First-principles data

According to EAM (force field), the (11-20) surface of TiAl4 in R-3m (7.3 Å film) has an E_surf of 1.0 J m-2.
According to DFT-PBEsol, the (010) surface of lautite (CuAsS) in Pnma (7.5 Å film) has an E_surf of 0.5 J m-2.
At the Tersoff (force field) level, 2H-gallium arsenide (11-20) (8.0 Å thick) shows an E_surf of 0.9 J m-2. Experimentally, GaAs (F-43m) has a surface energy of 0.76 J/m² (single crystal, (110) face, double cantilever beam).
At the DFT-PBEsol level, the (010) surface of Mg4Se3Te in Cm (6.5 Å film) shows an E_surf of 0.4 J m-2.
At the PET-OMat-S (machine-learned potential) level, Au2Cu3 (001) in No. 12 (16.7 Å thick) shows an E_surf of 1.1 J m-2. Experiment gives Cu0.6Au0.4 (alloy) a mean surface energy of 0.93 J/m² (1123 K).
At the PET-OMat-S (machine-learned potential) level, Ti3Mo4 (110) in No. 12 (8.5 Å thick) shows an E_surf of 2.4 J m-2.
At the DFT-PBEsol level, CaMn2Ge2 (100) in No. 139 (5.9 Å thick) shows an E_surf of 1.6 J m-2.
At the DFT-r2SCAN level, lanthanum monosilicide (100) in No. 63 (4.6 Å thick) (remark: doubtful: it includes the strain energy of another functional's geometry) shows an E_surf of 1.2 J m-2.